We ran DFT-PBE on TiNbGe2Si2 [C2] and found that its minimum nearest-neighbour distance is 2.575 Å. We ran DFT-PBEsol on Sc₅AlN₆ [No. 12] and found that its minimum nearest-neighbour distance is 2.148 Å. When Ge2BiSbTe5 [Cm] is calculated with DFT-PBE, the minimum nearest-neighbour distance is 2.756 Å. We ran DFT-r2SCAN on In₂GaAs₂Sb [No. 8] and found that its minimum nearest-neighbour distance is 2.456 Å. We ran DFT-PBE on NiCu₂ [No. 12] and found that its minimum nearest-neighbour distance is 2.483 Å. We ran DFT-PBEsol on WGeSi [No. 12] and found that its minimum nearest-neighbour distance is 2.628 Å. We ran DFT-PBEsol on gallium niobate [No. 12] and found that its minimum nearest-neighbour distance is 1.798 Å. We ran DFT-r2SCAN on Sc₂In₃AlN₆ [No. 12] and found that its minimum nearest-neighbour distance is 2.093 Å. When In₂ScAlN₄ [No. 8] is calculated with DFT-PBE, the minimum nearest-neighbour distance is 1.924 Å. We ran DFT (LDA) on Pd₂HgCoO₄ [No. 12] and found that its minimum nearest-neighbour distance is 1.815 Å. When AgIn [No. 12] is calculated with DFT-PBE, the minimum nearest-neighbour distance is 2.909 Å. When Fe2SbAsS2 [Pc] is calculated with DFT-PBE, the minimum nearest-neighbour distance is 2.187 Å. We ran DFT-PBEsol on Sc₂AlN₃ [No. 12] and found that its minimum nearest-neighbour distance is 2.084 Å. We ran DFT (LDA) on Y2Sc2InN5 [C2/m] and found that its minimum nearest-neighbour distance is 2.206 Å. When In2GaAl2P5 [Cm] is calculated with DFT-PBE, the minimum nearest-neighbour distance is 2.378 Å. When Mg₂ZnO₃ [No. 12] is calculated with DFT-PBE, the minimum nearest-neighbour distance is 2.112 Å. When monoclinic copper germanium sulfide is calculated with DFT-PBEsol, the minimum nearest-neighbour distance is 2.229 Å. When the (100) surface of HInO2 [Pmn21] (6.5 Å film) is calculated with DFT (LDA) (remark: doubtful), the minimum nearest-neighbour distance is 1.117 Å. We ran DFT-PBEsol on Te₈Se [No. 5] and found that its minimum nearest-neighbour distance is 2.689 Å. We ran DFT-r2SCAN on Sc₄AlInN₆ [No. 12] and found that its minimum nearest-neighbour distance is 2.077 Å. We ran DFT-r2SCAN on Zn₂CdHg₃Te₆ [No. 8] and found that its minimum nearest-neighbour distance is 2.656 Å. We ran DFT-PBEsol on CoNiAl₂ [No. 4] and found that its minimum nearest-neighbour distance is 2.368 Å. We ran DFT-PBE on β-TaNO [No. 14] and found that its minimum nearest-neighbour distance is 2.017 Å. When PtNiCu2 [C2/m] is calculated with DFT-PBEsol, the minimum nearest-neighbour distance is 2.497 Å. We ran DFT-PBEsol on In₂GaAlAs₄ [No. 8] and found that its minimum nearest-neighbour distance is 2.445 Å. When Cu₂NiSn [No. 11] is calculated with DFT-PBEsol, the minimum nearest-neighbour distance is 2.534 Å. We ran DFT (LDA) on monoclinic gallium sesquisulfide [No. 9] and found that its minimum nearest-neighbour distance is 2.210 Å. We ran DFT-PBEsol on SrGa2Al2 [C2/m] and found that its minimum nearest-neighbour distance is 2.556 Å. We ran DFT-PBEsol on In₂SnSiO₇ [No. 8] and found that its minimum nearest-neighbour distance is 1.603 Å. We ran DFT-PBEsol on PdNiSi₂ [No. 4] and found that its minimum nearest-neighbour distance is 2.396 Å. When BiSb3Se3Te3 [Cm] is calculated with DFT-PBE, the minimum nearest-neighbour distance is 2.716 Å. We ran DFT-PBEsol on In3Sn [Cm] and found that its minimum nearest-neighbour distance is 2.831 Å.